We ran r2SCAN+rVV10 on Mo/Al(111) (single adatom, 1.5% biaxial tensile strain) (remark: functionals disagree on its spin) and found that its nearest-neighbour distance to Al at the saddle point for the most facile hop is 2.58 Å, its height above the topmost atom of the clean surface at the saddle point of the lowest-barrier hop is 1.95 Å, its Bader charge in the transition state (TS) of the easiest hop is -1.01 e and its unsigned Hirshfeld spin moment of the adatom in the transition state for the easiest hop is 3.43 μ_B.